| Crystal | System | Functional | Remark | Result |
|---|---|---|---|---|
| dried a-SiO2 slab with a free OH coverage of 1.4 nm⁻² and strained Si exposed at the surface | N atom (bonded to H and 2 C) of intact adsorbed pyrrole, θ = 0.69 nm⁻² | HSE06 ΔSCF on r²SCAN+rVV10 geometries | its lab check passed, but had no case like this; one small patch, and a learned potential made the glass; the surface is metastable, as it has a lower form | binding energy E_b of the nitrogen 1s level with respect to the vacuum level of the surface without adsorbates (calibrated to one measured line) 407.28 eV |
| Mo(110) (clean surface) | N atom (bonded to H and 2 Si, and to Mo of the surface) of intact adsorbed SiMe3(NHSiMe3), θ = 0.89 nm⁻² | PBEsol ΔSCF on r²SCAN+rVV10 geometries | its lab check passed, but had no case like this | N 1s core-level binding energy relative to E_F (calibrated against one experimental peak) 398.50 eV |
| clean monoclinic ZrO2(-111) surface | N atom (bonded to 2 C and Hf; one of 2 alike) of intact adsorbed Hf(NMe2)4, θ = 0.75 nm⁻² | HSE06 ΔSCF on r²SCAN+rVV10 geometries | its lab check passed, but had no case like this | binding energy E_b of the nitrogen 1s level with respect to the vacuum level of the surface without adsorbates (calibrated to one measured line) 402.24 eV |
| amorphous HfO2 surface with OH at an areal density of 6.7 nm⁻² | N atom (in C11H24HfN3; bonded to 2 C and Hf; one of 2 alike) of reacted HfCp(NMe2)3 (split into C9H17HfN2 (on O) and C2H7N (with H from the slab, with no bond to the surface)), θ = 0.84 nm⁻² | HSE06 ΔSCF on r²SCAN+rVV10 geometries | its lab check passed, but had no case like this; one small patch, and a learned potential made the glass; other products may be lower | binding energy E_b of the nitrogen 1s level with respect to the vacuum level of the surface without adsorbates (calibrated to one measured line) 401.39 eV |
| N-incorporated SiO2 on Si(001) | N atom (bonded to 3 Si at 1.72 to 1.80 Å; 0.4 Å into the amorphous SiO2 from the interface) in a stack | HSE06 ΔSCF | atoms' shifts narrowly missed their lab check; one small model of the interface | E_VBM(Si) − E_CL(N 1s), calibrated to one experimental line 397.44 eV |
| adsorbate-free CoSi2(111) cut to expose an intact Si-Co-Si sandwich layer | N atom (in C6H18N3Sn; bonded to 2 C and Sn, and to Si of the surface; one of 2 alike) of reacted Sn(NMe2)4 (split into C6H18N3Sn (on Co and Si) and C2H6N (on Si)), θ = 0.91 nm⁻² | PBEsol ΔSCF on r²SCAN+rVV10 geometries | its lab check passed, but had no case like this; other products may be lower | N 1s core-level binding energy relative to E_F (calibrated against one experimental peak) 399.03 eV |
| AlN(10-10), with one NH2 on each top Al and one H on each top N | surface N atom (bonded to 3 Al, and to Al of the adsorbate; 1.7 Å below the adsorbate-free surface's top heavy atom) beside the adsorbed product of the step N-H* + AlMe3 → N-AlMe2* + CH4, coverage 1.08 per nm² | HSE06 ΔSCF on r²SCAN+rVV10 geometries | its lab check passed, but had no case like this; the product may have lower forms | binding energy E_b of the nitrogen 1s level with respect to the vacuum level of the surface without adsorbates (calibrated to one measured line) 400.98 eV; ΔE_B(N 1s) relative to the substrate line 0.04 eV |
| (0001)-oriented β-Si3N4 with surface concentrations of 6.0 × 10¹⁴ NH2/cm² and 6.0 × 10¹⁴ NH/cm² | surface N atom (bonded to H and Si, and to Hf of the adsorbate; accepting an H bond from N; 0.1 Å above the adsorbate-free surface's top heavy atom) beside the adsorbed product of the step N-Hf(NEtMe)3* + NH3 → N-Hf(NH2)(NEtMe)2* + HNEtMe (earlier: Hf(NEtMe)4 binds at N-H and loses NEtMe as HNEtMe), θ = 0.67 nm⁻² | HSE06 ΔSCF on r²SCAN+rVV10 geometries | its lab check passed, but had no case like this; the product may have lower forms | binding energy E_b of the nitrogen 1s level with respect to the vacuum level of the surface without adsorbates (calibrated to one measured line) 400.31 eV; ΔE_B(N 1s) relative to the substrate line -0.13 eV |